Compound & Symmetry & System & Method & Remark & Result \\
\hline
Mg$_{2}$SeTe & P4/mmm & - & MS2 & doubtful & harmonic average of the effective mass of holes over crystal directions 0.378 m₀ \\
orthorhombic CaHf$_2$MgO$_6$ & Imm2 & - & r²SCAN & - & harmonic average of the effective mass of holes over crystal directions 1.068 m₀ \\
BaSrPb$_{2}$Br$_{8}$ & P$\bar{1}$ & - & LDA & - & harmonic average of the effective mass of holes over crystal directions 0.943 m₀; Voigt–Reuss–Hill shear modulus 8.34 GPa; Young's modulus E in the Hill approximation 22.24 GPa; maximum zone-centre vibrational frequency of the computational cell 164.4 cm^-1; Voigt-Reuss-Hill Poisson ratio ν$_{VRH}$ 0.333 \\
Li$_{2}$MgZnAs$_{2}$ & P$\bar{4}$m2 & periodic 1/1 multilayer & MS-PBEl & - & harmonic average of the effective mass of holes over crystal directions 0.214 m₀ \\
Rb$_{4}$K$_{2}$OTe$_{2}$ & I4/mmm & - & GGA-PBEsol & - & harmonic average of the effective mass of holes over crystal directions 0.597 m₀; Voigt–Reuss–Hill shear modulus 8.79 GPa; Young's modulus E in the Hill approximation 21.61 GPa; maximum zone-centre vibrational frequency of the computational cell 315.1 cm^-1; excess enthalpy over a mechanical mixture of Fm$\bar{3}$m Rb$_{6}$OTe$_{2}$ and Fm$\bar{3}$m K$_{6}$OTe$_{2}$ 2.718 meV/atom; Voigt-Reuss-Hill Poisson ratio ν$_{VRH}$ 0.229 \\
Sr$_{3}$STe$_{2}$ & I4/mmm & - & GGA-PBEsol & - & harmonic average of the effective mass of holes over crystal directions 0.338 m₀; Voigt–Reuss–Hill shear modulus 24.61 GPa; Young's modulus E in the Hill approximation 61.03 GPa; elastic tensor component C$_{11}$ 69.39 GPa; elastic tensor component C$_{12}$ 34.03 GPa \\
Ga$_{2}$Al$_{5}$As$_{5}$Sb$_{2}$ & R3m & - & r²SCAN & - & harmonic average of the effective mass of holes over crystal directions 0.208 m₀ \\
Na$_{2}$CdGeS$_{4}$ & I$\bar{4}$2m & - & r²SCAN & - & harmonic average of the effective mass of holes over crystal directions 1.146 m₀; Voigt–Reuss–Hill shear modulus 13.13 GPa; Young's modulus E in the Hill approximation 34.87 GPa; elastic tensor component C$_{11}$ 46.38 GPa; elastic tensor component C$_{12}$ 26.68 GPa; elastic tensor component C$_{13}$ 14.27 GPa \\
Zn2ZrO4 & Fd-3m & - & vdW-DF3-opt2 & doubtful & harmonic average of the effective mass of holes over crystal directions 1.274 m₀ \\
YGaSe$_{3}$ & R3m & - & HLE16 & - & harmonic average of the effective mass of holes over crystal directions 0.694 m₀ \\
CsLiS & P6$_{3}$/mmc & - & TASK & doubtful & harmonic average of the effective mass of holes over crystal directions 1.141 m₀ \\
Na$_{2}$CdCl$_{2}$Br$_{2}$ & I4/mmm & - & GGA-PBEsol & - & harmonic average of the effective mass of holes over crystal directions 1.475 m₀ \\